Computed values

SrCaAg2As2 (P-3m1), (01-12) surface | r2SCAN+rVV10 | surface energy: 0.92 J m⁻²
Cs3CuSiPoTe3 (P212121) | HSE06 hybrid DFT | V/N: 41.9 Å³/atom